Relaxed structures from a DFT study of Hf on Al's site next to a vacancy of O in Al2O3 (R-3c)

They can include metastable forms and reference structures, such as a clean host or a free molecule. Learned potentials proposed many of the starting structures, and made any amorphous part.

A periodic cell (Al75HfO113, charge -1, net moment 2 μB), relaxed in r2SCAN:
189
Lattice="4.7594 10.9914 -4.332 7.1392 -9.6175 -4.332 -11.8986 -1.3739 -4.332" pbc="T T T"
O -0.73 -1.485 -11.913
O 1.637 0.098 -11.916
O -0.927 1.371 -11.914
Al -0.007 -0.003 -11.071
Al 0.006 -2.75 -10.588
Al -2.382 1.374 -10.593
Al 2.374 1.363 -10.587
O 0.92 -4.112 -9.772
O -4.03 1.259 -9.751
O -1.625 -5.382 -9.728
O -3.827 -4.121 -9.743
O -1.646 -2.854 -9.746
O 3.116 -2.863 -9.745
O -4.027 -1.263 -9.745
O 0.728 -1.262 -9.745
O 5.489 -1.264 -9.743
O -1.459 -0.001 -9.746
O 3.297 -0.008 -9.747
O 0.725 1.259 -9.748
O 5.475 1.264 -9.746
O -1.651 2.858 -9.749
O 3.087 2.85 -9.732
O -3.837 4.122 -9.745
O 0.909 4.12 -9.745
O -1.651 5.383 -9.744
Al -4.748 -5.493 -8.899
Al -2.376 -1.376 -8.903
Al 2.383 -1.397 -8.906
Al 7.142 -1.364 -8.906
Al -4.757 2.744 -8.909
Al -0.007 2.743 -8.907
Al 4.735 2.74 -8.882
Al -2.384 6.865 -8.901
Al 0.086 -5.515 -8.841
Al -4.771 -8.244 -8.424
Al -2.367 -4.131 -8.422
Al -4.756 -0.006 -8.429
Al 0.006 -0.002 -8.425
Al 4.758 -0.001 -8.428
Al 9.52 0.005 -8.42
Al -2.382 4.123 -8.421
Al 2.369 4.127 -8.414
Al -4.761 8.234 -8.419
Al 2.335 -4.192 -8.331
O -0.952 -9.642 -7.589
O -3.133 -8.372 -7.575
O -5.493 -6.757 -7.579
O -0.797 -6.806 -7.586
O -3.311 -5.495 -7.573
O -5.486 -4.23 -7.577
O 4.111 -4.199 -7.595
O -3.11 -2.636 -7.582
O 1.645 -2.608 -7.571
O 6.431 -2.62 -7.578
O -5.681 -1.383 -7.592
O -0.924 -1.366 -7.576
O 3.842 -1.365 -7.578
O 8.607 -1.369 -7.576
O -3.11 -0.11 -7.577
O 1.652 -0.102 -7.582
O 6.413 -0.105 -7.583
O -5.483 1.474 -7.6
O -0.725 1.482 -7.589
O 4.027 1.481 -7.578
O 8.795 1.478 -7.568
O -3.298 2.734 -7.599
O 1.454 2.748 -7.579
O 6.208 2.748 -7.563
O -5.484 4.008 -7.587
O -0.727 4.012 -7.585
O 4.003 4.007 -7.551
O 8.788 4.01 -7.573
O -7.868 5.61 -7.586
O -3.106 5.612 -7.588
O 1.643 5.613 -7.575
O -5.679 6.869 -7.584
O -0.922 6.865 -7.581
O -3.11 8.131 -7.582
O -0.756 -4.206 -7.545
Hf 2.178 -6.606 -6.982
Al -7.136 1.357 -6.764
Al -7.146 -6.868 -6.741
Al -2.406 -6.887 -6.735
Al -4.759 -2.748 -6.742
Al 0.001 -2.731 -6.726
Al 4.775 -2.73 -6.742
Al 9.535 -2.746 -6.728
Al -2.374 1.381 -6.745
Al 2.379 1.374 -6.74
Al 7.139 1.379 -6.743
Al -4.754 5.495 -6.708
Al -0.001 5.498 -6.736
Al 4.76 5.495 -6.737
Al -2.378 9.616 -6.744
Al 2.373 -9.586 -6.253
Al -4.766 -5.493 -6.254
Al 4.796 -5.469 -6.26
Al -7.149 -1.392 -6.269
Al -2.386 -1.369 -6.256
Al 2.378 -1.369 -6.259
Al 7.151 -1.372 -6.257
Al -4.765 2.749 -6.267
Al 0.01 2.753 -6.263
Al -2.384 6.869 -6.252
Al 7.139 6.869 -6.252
Al -0.06 -5.435 -6.218
Al -9.501 2.758 -6.242
Al 4.761 2.75 -6.249
Al 2.384 6.873 -6.248
O -6.43 0.077 -5.455
O -6.439 2.592 -5.475
O -3.977 4.223 -5.479
O 3.1 -8.153 -5.372
O 5.689 -6.863 -5.415
O -1.687 -5.599 -5.398
O 7.882 -5.607 -5.404
O -8.794 -4.01 -5.41
O -4.036 -4.009 -5.411
O 0.698 -3.96 -5.364
O 5.509 -3.993 -5.403
O -6.224 -2.759 -5.422
O -1.475 -2.729 -5.399
O 3.305 -2.734 -5.411
O -8.8 -1.494 -5.42
O -4.038 -1.487 -5.42
O 0.725 -1.463 -5.41
O 5.496 -1.479 -5.418
O -1.653 0.116 -5.415
O 3.108 0.111 -5.418
O -8.62 1.347 -5.428
O -3.847 1.379 -5.405
O 0.925 1.378 -5.416
O 5.68 1.37 -5.416
O -1.629 2.636 -5.443
O 3.109 2.633 -5.413
O 0.744 4.239 -5.42
O 5.488 4.234 -5.412
O -1.433 5.506 -5.425
O 3.303 5.5 -5.409
O 0.739 6.768 -5.409
O 5.487 6.761 -5.413
O 3.107 8.362 -5.413
O 0.919 9.624 -5.416
O 0.835 -6.842 -5.312
O 3.164 -5.542 -5.347
Al 4.744 -8.237 -4.579
Al -2.393 -4.108 -4.561
Al 2.373 -4.098 -4.563
Al -9.541 -0.018 -4.573
Al -4.791 -0.019 -4.584
Al 0.001 0.01 -4.573
Al 4.759 -0.001 -4.58
Al -2.349 4.139 -4.593
Al 2.387 4.121 -4.568
Al 4.759 8.244 -4.57
Al 2.378 -6.876 -4.116
Al -4.767 -2.757 -4.089
Al -0.01 -2.734 -4.075
Al 4.763 -2.749 -4.089
Al -7.199 1.351 -4.129
Al -2.367 1.375 -4.1
Al 2.378 1.374 -4.093
Al 0.025 5.512 -4.084
Al 4.764 5.497 -4.084
O 4.028 -1.264 -3.251
O -5.587 1.128 -3.308
O -0.718 1.263 -3.254
O 4.026 1.253 -3.266
O -2.964 2.905 -3.299
O 1.658 2.859 -3.25
O 3.837 4.115 -3.258
O 1.653 -5.377 -3.239
O -0.931 -4.117 -3.237
O 3.841 -4.1 -3.224
O -3.114 -2.854 -3.245
O 1.646 -2.847 -3.237
O -5.49 -1.302 -3.247
O -0.74 -1.254 -3.243
O -3.312 0.016 -3.249
O 1.458 0.001 -3.249
O -0.858 4.148 -3.242
O 1.67 5.392 -3.242
Al -2.396 -1.363 -2.404
Al 2.375 -1.372 -2.403
Al 0.013 2.754 -2.411
Al -0.007 0 -1.925
O 0.914 -1.373 -1.084
O -1.655 -0.106 -1.082
O 0.721 1.481 -1.086
